First-principles data

Task: estimate the HSE06 (partly with r²SCAN force constants) + T-matrix and Boltzmann transport result for substitutional Ba on the In site in IGZO (ZnInGaO4) [R3m, No. 160] (ordered approximant, 1e20 defects/cc, each with charge -1, excl. free-carrier scattering, directional avg.) (remark: the same calculation in r2SCAN missed its lab check on dopants that give free carriers; the real, disordered material conducts heat much less well).
Answer: lattice thermal conductivity at 300 K (with only the defect's mass change) 24.4 W/(m K)

Task: estimate the r²SCAN + T-matrix and Boltzmann transport result for substitutional Hf on the Si site in beta-trisilicon tetranitride (q = -2, without phonon-carrier scattering, orientational average) (remark: this method missed its lab check on dopants that give free carriers; the defect's scattering is probably a little low; rough, as it's largely extrapolated to long waves; this method makes the pure crystal's conductivity far too high).
Answer: lattice thermal conductivity at 300 K (1e21 defects/cm³) 15.2 W/(m K)

Q: What does HSE06 (partly with r²SCAN force constants) + T-matrix and Boltzmann transport give for substitutional Zn on the Si site in 4H-carborundum (polytype 4H, site Si_h, q = -1, unpaired electrons: 1, carrier scattering excluded, direction-averaged) (remark: the same calculation in r2SCAN missed its lab check on dopants that give free carriers; the defect's scattering is probably a little low; leaves out scattering by the defect's spin or reorientation; rough, as its electronic state depends on the k-points)?
A: The lattice thermal conductivity at 300 K (1e17 defects/cm³) is 468 W/(m K), the lattice thermal conductivity at 300 K (1e18 defects/cm³) is 443 W/(m K), the lattice thermal conductivity at 300 K (1e19 defects/cm³) is 347 W/(m K) and the lattice thermal conductivity at 300 K (1e20 defects/cm³) is 186 W/(m K).

Task: estimate the PBEsol (partly with r²SCAN force constants) + T-matrix and Boltzmann transport result for substitutional Ga on the Sn site in rutile stannic oxide [P42/mnm, No. 136] (net charge +1 per defect, number density 1 x 10^20/cm^3, scattering by free charge carriers excluded) (remark: the same calculation in r2SCAN missed its lab check on dopants that give free carriers; the defect's scattering is probably a little low).
Answer: lattice thermal conductivity at 300 K (perpendicular to c) 23.2 W/(m K) and lattice thermal conductivity at 300 K (along c) 31.3 W/(m K)